Calculated properties

Q: What does OFR2 give for tetragonal Fe₃GeO₄ (I4̄2m) (remark: not the ground state)?
A: The density of states within about 0.2 eV of the Fermi level is 0.478 states/eV per atom, the spin polarisation near the Fermi level is -100 % and the largest spin moment on one atom is 3.629 μB.

Q: What does TM give for rhombohedral hafnium titanium niobium nitride (Hf₂Ti₂NbN₅) (R3̄m)?
A: The density of states within about 0.2 eV of the Fermi level is 0.354 states/eV per atom.

Task: estimate the r²SCAN result for tetragonal Ir₃Rh intermetallic (I4/mmm).
Answer: density of states within about 0.2 eV of the Fermi level 0.984 states/eV per atom and mean Fermi velocity 5.678 10⁵ m/s

Q: What does DFT-LDA give for B2 RuAl (Pm-3m) (-0.8% biaxial strain in the (110) plane)?
A: The density of states within about 0.2 eV of the Fermi level is 0.740 states/eV per atom, the mean Fermi velocity is 5.890 10⁵ m/s, the energy relative to the unstrained cell is 2.415 meV/atom and the mean in-plane stress, positive in tension is -3.719 GPa.

Task: estimate the DFT-LDA result for Ti5ZnSn2 (I4/mmm).
Answer: density of states within about 0.2 eV of the Fermi level 1.076 states/eV per atom

Task: estimate the MGGAC result for rhombohedral cobalt palladium platinum sulfide (CoPd₂PtS₆) (R3̄).
Answer: density of states within about 0.2 eV of the Fermi level 0.451 states/eV per atom

Q: What does mBEEF give for hexagonal BaAu₅ intermetallic (P6/mmm) (remark: doubtful)?
A: The density of states within about 0.2 eV of the Fermi level is 0.403 states/eV per atom.

Task: estimate the HSE03 result for cubic Pd₃In intermetallic (Pm3̄m) (+1.6% strain along the [111] axis, no transverse cell relaxation).
Answer: density of states within about 0.2 eV of the Fermi level 0.513 states/eV per atom and mean Fermi velocity 5.374 10⁵ m/s

Task: estimate the AM05 result for cubic Ti₃Ru intermetallic (Fm3̄m).
Answer: density of states within about 0.2 eV of the Fermi level 1.770 states/eV per atom, mean Fermi velocity 3.098 10⁵ m/s and largest spin moment on one atom 0.000 μB

Task: estimate the HSE result for hexagonal ruthenium germanide (Ru₃Ge) (P6₃/mmc).
Answer: density of states within about 0.2 eV of the Fermi level 0.961 states/eV per atom, elastic constant C11 330.6 GPa, elastic constant C12 299.6 GPa, elastic constant C13 215.3 GPa, elastic constant C33 497.4 GPa and elastic constant C44 -7.65 GPa

Q: What does GGA-PBEsol give for tetragonal cobalt palladium silicide (Co₃Pd₂Si₅) (P4/mmm) (cell parameters taken from Co₃Ni₂Si₅)?
A: The density of states within about 0.2 eV of the Fermi level is 0.587 states/eV per atom, the shear modulus (Hill average) is 68.84 GPa, the Young's modulus (Hill average) is 193.0 GPa, the elastic constant C11 is 363.0 GPa, the elastic constant C12 is 297.7 GPa and the elastic constant C13 is 311.6 GPa.

Task: estimate the DFT-LDA result for tetragonal LaAu₂GeSb (P4/nmm).
Answer: density of states within about 0.2 eV of the Fermi level 0.337 states/eV per atom

Q: What does rMS-RPBEl give for hexagonal zinc gold antimonide (ZnAuSb) (P6₃mc) (biaxial ε∥ = +1.5%, (0001) plane)?
A: The density of states within about 0.2 eV of the Fermi level is 0.335 states/eV per atom.

Task: estimate the BLYP result for rhombohedral iridium telluride (Ir₃Te₄) (R3̄m) (biaxial ε∥ = -0.8%, (112̄0) plane).
Answer: density of states within about 0.2 eV of the Fermi level 0.929 states/eV per atom

Q: What does r²SCAN give for hexagonal Ta₄Ir₃ intermetallic (P6/mmm) (cell parameters taken from Ta₄Co₃)?
A: The density of states within about 0.2 eV of the Fermi level is 0.709 states/eV per atom.

Q: What does GGA-PBEsol give for rhombohedral TiTaCo₃Ag intermetallic (R3m)?
A: The density of states within about 0.2 eV of the Fermi level is 1.372 states/eV per atom, the spin polarisation near the Fermi level is -32.77 % and the largest spin moment on one atom is 0.329 μB.

Q: What does DFT-LDA give for orthorhombic hafnium niobium phosphide (HfNb₂P) (Cmcm) (5 GPa)?
A: The density of states within about 0.2 eV of the Fermi level is 0.469 states/eV per atom.

Task: estimate the GGA-PBEsol result for rhombohedral titanium molybdenum nitride (Ti₃MoN₄) (R3̄m) (biaxial ε∥ = +1%, (0001) plane).
Answer: density of states within about 0.2 eV of the Fermi level 0.468 states/eV per atom, energy relative to the unstrained cell 2.748 meV/atom and mean in-plane stress, positive in tension 4.852 GPa

Task: estimate the mBEEF result for tetragonal LaCdIn₂Al₄ intermetallic (P4/mmm) (uniaxial [110] strain of +1.5%).
Answer: density of states within about 0.2 eV of the Fermi level 0.337 states/eV per atom, energy relative to the unstrained cell 0.669 meV/atom and uniaxial stress, positive in tension 0.658 GPa

Q: What does rSCAN give for cubic lanthanum oxide (LaO₂) (Fm3̄m)?
A: The density of states within about 0.2 eV of the Fermi level is 1.907 states/eV per atom and the mean Fermi velocity is 1.619 10⁵ m/s.

Task: estimate the DFT-LDA result for NpPt (Cmcm).
Answer: density of states within about 0.2 eV of the Fermi level 3.908 states/eV per atom, mean Fermi velocity 1.005 10⁵ m/s, spin polarisation near the Fermi level 83.68 % and largest spin moment on one atom 3.376 μB

Q: What does LAK give for trigonal Ge₃Sn₄ (P3̄m1)?
A: The density of states within about 0.2 eV of the Fermi level is 0.447 states/eV per atom.

Task: estimate the GGA-PBEsol result for cubic Ni₃AgIn₄ intermetallic (Im3̄m).
Answer: density of states within about 0.2 eV of the Fermi level 0.377 states/eV per atom

Q: What does r²SCAN give for trigonal Au₅In₂Bi₂ intermetallic (P3̄m1) (remark: doubtful: it relaxed to a cell whose proportions differ from the given one's by over 8%)?
A: The density of states within about 0.2 eV of the Fermi level is 0.380 states/eV per atom.